{"compound": "splitting of surface-bound SiF into adsorbed fluorine and silicon atoms on Rh(100)", "method": "RPBE//rev-vdW-DF2", "remark": "not checked against measurements", "reaction energy (each species adsorbed separately) [eV]": 1.59}
{"compound": "hydroxylated bixbyite Y2O3(111), with 3.1 bridging OH per nm²", "system": "reaction O-H* + WF6 → O-WF5* + HF (first ligand exchange), 1.94 nm² cell", "method": "ωB97M-V//r2SCAN+rVV10", "remark": "not checked against measurements; other bonds change too", "reaction energy (from the separated reactants to the separated products) [eV]": -2.36, "reaction energy (from the separated reactants to the adsorbed products, before desorption) [eV]": -3.28, "desorption energy of the gaseous product [eV]": 0.92}